{"formula": "baddeleyite-type hafnium(IV) oxide", "case": "Ba–Cu defect pair (Ba_{Hf}–Cu_{i}), charge state -1", "xc": "r2SCAN", "Bader charge of O (one atom 1.7 Å from the defect's centre) [e]": -1.27, "Bader charge of O (one atom 1.8 Å from the defect's centre) [e]": -1.28, "Bader charge of O (one atom 2.4 Å from the defect's centre) [e]": -1.29, "Bader charge of O (one atom 2.7 Å from the defect's centre) [e]": -1.35, "Bader charge of Hf (one atom 2.7 Å from the defect's centre) [e]": 2.59, "Bader charge of O (one atom 2.8 Å from the defect's centre) [e]": -1.35}
{"formula": "hafnium zirconate", "sg": "Pc, #7", "case": "La–vacancy defect pair (La_{Zr}–v_{O}), polar orthorhombic phase, Hf and Zr in alternate (001) planes, charge -1, on the O site with 2 Zr at 2.04 to 2.16 Å and 1 Hf at 2.13 Å, atom: O with 2 Hf at 2.09 to 2.21 Å, 1 Zr at 2.17 Å and 1 La at 2.48 Å, 2.5 Å from the defect", "xc": "r2SCAN", "remark": "the vacancy's electrons may be shared out unevenly", "Bader charge of O (ground state) [e]": -1.34, "change in the Bader charge of O (from the perfect crystal) [e]": 0.00}
{"formula": "non-crystalline Al2O3 carrying 7.2 fluorine atoms per nm² of surface", "case": "surface O atom (bonded to Al, and to C of the adsorbate; 2.0 Å below the adsorbate-free surface's top heavy atom) beside reacted CF2 (split into CF (on Al and O) and F (on Al)), surface coverage 0.90 nm⁻²", "xc": "r2SCAN on r2SCAN+rVV10 geometries", "remark": "one small patch, and a learned potential made the glass; the surface is metastable, as it has a lower form; other products may be lower", "Bader charge of O (ground state) [e]": -1.35, "Bader charge of O (with the core hole, counting its charge) [e]": -0.78}
{"formula": "α-cristobalite SiO2(101) with 4.9 Q³ silanols/nm²", "case": "surface O atom (bonded to Si, and to Fe of the adsorbate; 0.3 Å below the adsorbate-free surface's top heavy atom) beside the adsorbed product of the step O-Fe(C5H5)* + HCOOH → O-Fe(O2CH)* + CpH (earlier: FeCp2 binds at O-H and loses Cp as CpH), surface coverage 0.61 nm⁻²", "xc": "r2SCAN on r2SCAN+rVV10 geometries", "remark": "the product may have lower forms; less sure, as electrons probably drifted into a level that the hole pulls down", "Bader charge of O (with the core hole, counting its charge) [e]": -0.84}
{"formula": "ZrSiO4", "sg": "I41/amd", "case": "F on O's site next to interstitial H, charge 0, atom: O with 1 Si at 1.65 Å and 2 Zr at 2.11 to 2.17 Å, 2.2 Å from the defect", "xc": "r2SCAN", "Bader charge of O (ground state) [e]": -1.45, "change in the Bader charge of O (from the perfect crystal) [e]": 0.03}
{"formula": "monoclinic ZrO2", "sg": "P21/c", "case": "Ca on Zr's site next to a vacancy of O, charge 0, on the O site with 3 Zr at 2.05 to 2.16 Å, atom: O with 2 Zr at 1.98 to 2.08 Å and 1 Ca at 2.20 Å, 2.2 Å from the defect", "xc": "r2SCAN", "Bader charge of O (ground state) [e]": -1.30, "change in the Bader charge of O (from the perfect crystal) [e]": 0.00}
{"formula": "beta-Ga2O3", "sg": "C2/m", "case": "Zn on Ga's site next to interstitial Ga, charge +2, on the Ga site with 4 O at 1.84 to 1.87 Å", "xc": "r2SCAN", "Bader charge of O (one atom 3.2 Å from the defect's centre) [e]": -1.29, "Bader charge of O (mean over 2 atoms 3.3 Å from the defect's centre) [e]": -1.30, "Bader charge of Ga (one atom 3.6 Å from the defect's centre) [e]": 1.95, "Bader charge of Ga (one atom 3.7 Å from the defect's centre, the lower in value of 2 sorts there) [e]": 1.90, "Bader charge of Ga (mean over 2 atoms 3.7 Å from the defect's centre, the higher in value of 2 sorts there) [e]": 1.99}
{"formula": "hydroxylated wurtzite ZnO(0001) surface with 5.6 OH per nm² in bridge sites", "case": "O atom (in C5H14NOSn; bonded to H and Sn, and to Zn of the surface; donating an H bond to O) of the adsorbed product of the step O-Sn(iPr)(NMe2)2* + H2O → O-Sn(iPr)(NMe2)(OH)* + HNMe2 (earlier: Sn(iPr)(NMe2)3 binds at O-H and loses NMe2 as HNMe2), surface coverage 0.92 nm⁻²", "xc": "r2SCAN on r2SCAN+rVV10 geometries", "remark": "the slab has an unscreened polarization field; the product may have lower forms", "Bader charge of O (ground state) [e]": -1.32, "Bader charge of O (with the core hole, counting its charge) [e]": -0.84, "adsorbate's gain of Bader electrons with the core hole (which overstates the charge transfer)": 0.26}